Computed values

NiAu2GaO6 in C2/c by r2SCAN+U => rms vibrational amplitude of nickel along a single axis at T = 0 K 0.036 Å, rms vibrational amplitude of gold along a single axis at T = 0 K 0.027 Å, rms vibrational amplitude of gallium along a single axis at T = 0 K 0.038 Å, rms vibrational amplitude of oxygen along a single axis at T = 0 K 0.053 Å
ZrSeS in P3m1, trigonal by r2SCAN+rVV10 and r2SCAN (remark: signs depend on the cell's orientation) => piezoelectric matrix element e15 (stress-charge form) -0.07 C/m², piezoelectric matrix element e22 (stress-charge form) -0.27 C/m², piezoelectric matrix element e31 (stress-charge form) -0.07 C/m², piezoelectric matrix element e33 (stress-charge form) -0.01 C/m²
o-SiP, n-type conduction by HSE06 with spin–orbit coupling => thermopower at 300 K for a doping level of 1e+18 cm⁻³ -570 uV/K, thermopower at 300 K for a doping level of 1e+19 cm⁻³ -373 uV/K, thermopower at 300 K for a doping level of 1e+20 cm⁻³ -189 uV/K, thermopower at 300 K for a doping level of 1e+21 cm⁻³ -57 uV/K
CsGaS₂-mC16 by r2SCAN+rVV10 => mean on-site interatomic force constant (IFC) for Cs 24 N/m, mean on-site interatomic force constant (IFC) for Ga 197 N/m, mean on-site interatomic force constant (IFC) for S 123 N/m